3C-silicon carbide (F$\bar{4}$3m, #216), P diffusing interstitially, path: the lowest for long-range travel, charge +1 by r2SCAN (remark: a change of spin could lower the barrier; not checked against measurements) => E$_{mig}$ 2.42 eV
the Sc adatom on Al/Sc-terminated L12 Al3Sc(100), ideal cut, lowest-energy termination by RPBE (remark: the same calculation in r2SCAN missed its lab check on pure metals' adatoms; uses lower magnetic states in which it wasn't relaxed) => energy barrier to migration 0.32 eV, activation energy for diffusion (formation + migration), stoichiometric crystal at 300 °C 2.75 eV
tetragonal hafnium orthosilicate (I4$_1$/amd, #141), Ti diffusing interstitially, path: the lowest for long-range travel along one line, charge +2 by PBEsol (remark: not checked against measurements) => E$_{mig}$ 0.32 eV, migration volume ΔV$_m$ = ∂E$_m$/∂P 0.7 Å³
vacancy on the bcc Mo(321) surface, ideal cut by RPBE (remark: the same calculation in r2SCAN missed its lab check on pure metals' adatoms; a lower path may exist) => barrier height for migration crosswise to [$\bar{1}$11] 2.45 eV, diffusion activation energy E$_A$ ⊥ [$\bar{1}$11] (formation plus migration) 2.95 eV
hcp cobalt, vacancy-mediated Mg diffusion on the Co sublattice, path: the lowest for long-range travel by RPBE => E$_{mig}$ 0.99 eV
V_Ru on hcp Ru(10$\bar{1}$0), in a larger cell of 165 sites, ideal cut, lowest-energy termination by PBEsol (remark: the same calculation in r2SCAN missed its lab check on pure metals' adatoms) => migration barrier along [010] 1.65 eV, barrier height for migration crosswise to [010] 1.65 eV
α-aluminum oxide (R$\bar{3}$c, #167), vacancy-mediated Hf diffusion on the Al sublattice, path: the lowest for long-range travel within one plane, charge -2 by HSE06 (remark: not checked against measurements) => E$_{mig}$ 2.55 eV, migration volume ΔV$_m$ = ∂E$_m$/∂P 4.5 Å³, strain derivative of the migration barrier for biaxial strain in the (001) plane (tensile positive) -227 meV/%, minimum strain derivative of the migration barrier over orientations, uniaxial stress along [100] (tensile strain positive) -170 meV/%, max. dE_m/dε over orientations (uniaxial stress ∥ [100], tensile ε > 0) 8 meV/%
cubic cobalt monosilicide (P2$_1$3, #198), Si_Co-V_Co pair by r2SCAN (remark: this method missed its lab check on diffusion in compounds) => E$_{mig}$ 3.39 eV, activation energy for diffusion (formation + migration), stoichiometric crystal at 300 °C 8.28 eV
hexagonal tantalum mononitride (P$\bar{6}$m2, #187), vacancy-mediated migration of Si, on Ta's site, paired with a vacancy of Ta by HSE06 on r²SCAN geometries (remark: not checked against measurements; a structure wasn't relaxed in its final electronic state; a hybrid on so coarse a k-mesh is unreliable in a metal; activation energies built on it missed their lab check) => barrier to migration parallel to the (001) plane 3.67 eV, E$_{saddle}$,max (solute hops) − E$_{min}$ (solute–vacancy pair) 3.67 eV
zinc-blende AlAs (F-43m), H migration by the interstitial mechanism, path: the lowest for long-range travel, charge -1 by HSE06 (remark: not checked against measurements) => E$_{mig}$ 1.28 eV, migration volume ΔV$_m$ = ∂E$_m$/∂P 2.2 Å³, biaxial strain sensitivity of the activation energy for migration, (001) plane, tension positive, signed minimum over orientations -114 meV/%, strain derivative of the migration barrier for biaxial strain in the (001) plane (tensile positive), maximum over orientations 41 meV/%, minimum strain derivative of the migration barrier over orientations, uniaxial stress along [110] (tensile strain positive) -129 meV/%, max. dE_m/dε over orientations (uniaxial stress ∥ [110], tensile ε > 0) 20 meV/%
wurtzite aluminum nitride, vacancy-mediated Y diffusion on the Al sublattice, path: the lowest for long-range travel within one plane, charge -3 by HSE06 (remark: not checked against measurements) => E$_{mig}$ 2.90 eV
alpha-gallium(III) nitride, Cr diffusing interstitially, path: the lowest for long-range travel within one plane, charge +3 by r2SCAN (remark: not checked against measurements) => E$_{mig}$ 2.23 eV, migration volume ΔV$_m$ = ∂E$_m$/∂P 6.0 Å³
cubic titanium mononitride (Fm$\bar{3}$m, #225), Co diffusing interstitially by HSE06 on r²SCAN geometries (remark: not checked against measurements; a hybrid on so coarse a k-mesh is unreliable in a metal) => 3D migration barrier 1.08 eV
Al atom adsorbed on Al–Li-terminated L12-Al$_3$Li(111), top atoms shifted to the lowest form found in the cut's own cell by PBEsol (remark: the same calculation in r2SCAN missed its lab check on pure metals' adatoms; its lowest form is Al on Li's site plus Li adatom; this form of the face wouldn't be stable in equilibrium) => migration barrier along [10$\bar{1}$] 1.09 eV, diffusion activation energy Q = E$_f$ + E$_m$ along [10$\bar{1}$], stoichiometric crystal at 300 °C 1.47 eV, hopping barrier along [10$\bar{1}$] measured from the deepest metastable state on the hop path 0.67 eV, barrier height for migration crosswise to [10$\bar{1}$] 1.09 eV, sum of formation and migration energies for diffusion across [10$\bar{1}$], stoichiometric composition at 300 °C 1.47 eV, energy barrier for migration transverse to [10$\bar{1}$] from the lowest metastable minimum on the path 0.67 eV
monoclinic hafnia, vacancy-mediated Si diffusion on the Hf sublattice, path: the lowest for long-range travel along one line, charge -4 by HSE06 (remark: not checked against measurements) => E$_{mig}$ 5.03 eV
diffusion of the Mo self-interstitial along the coincidence interface of tetragonal MoSi2(110) with two sheets of graphene, matched at 4:13 surface cells, rotated by 13.9°, graphene strained by 2.1% and 1.8% by RPBE+D4 (remark: the same calculation in r2SCAN missed its lab check; an idealized interface; its dispersion energy is unsure) => migration barrier along [$\bar{1}$11] 0.89 eV, E$_a$ for in-plane migration perpendicular to [$\bar{1}$11] 0.89 eV, migration barrier along the easiest direction, referenced to bulk -0.45 eV, migration barrier in the easiest direction minus the bulk's, plus the segregation energy -7.29 eV